Compound  Symmetry  Case  Functional  Remark  Result
Co₂YSiP  I4mm, No. 107  Ni atom occupying a Co lattice site, on 1 of 10 sublattice sites  r2SCAN  -  density of states N(E) averaged over approximately EF ± 0.4 eV 0.468 states/eV per atom; spin polarization near the Fermi level 16.22 %; cell spin magnetic moment 6.222 μB; highest spin moment of any atom 0.761 μB
infinite-layer SrCuO2  P4/mmm  Te substituting for Cu, 1 in 8  vdW-DF-cx  doubtful: the average over energy may be far from the value at the Fermi level itself, and can even change the other way  density of states N(E) averaged over approximately EF ± 0.4 eV 0.154 states/eV per atom
Y2Pt8P  Cm  -  SCAN+rVV10  -  density of states N(E) averaged over approximately EF ± 0.4 eV 0.418 states/eV per atom
CrFr₂Se₂  Ibam, No. 72  -  r2SCAN  -  density of states N(E) averaged over approximately EF ± 0.4 eV 0.411 states/eV per atom; spin polarization near the Fermi level 100 %; highest spin moment of any atom 3.676 μB
ZnAg₄La  F4̄3m, No. 216  Li atom occupying an Ag lattice site, on 1 of 16 sublattice sites  PBEsol  -  density of states N(E) averaged over approximately EF ± 0.4 eV 0.457 states/eV per atom
La3ZnN  R-3c  -  PBEsol  -  density of states N(E) averaged over approximately EF ± 0.4 eV 0.730 states/eV per atom
IrCr₅  P4/mmm, No. 123  -  r2SCAN  doubtful  density of states N(E) averaged over approximately EF ± 0.4 eV 0.656 states/eV per atom; spin polarization near the Fermi level 76.25 %; highest spin moment of any atom 2.632 μB
GaCo₆MgC₂  Fm3̄m, No. 225  neutral missing C atom, periodic cell with 40 atoms  HSE06  -  density of states N(E) averaged over approximately EF ± 0.4 eV 0.320 states/eV per atom; spin polarization near the Fermi level -29.86 %; cell spin magnetic moment 31.45 μB; highest spin moment of any atom 1.780 μB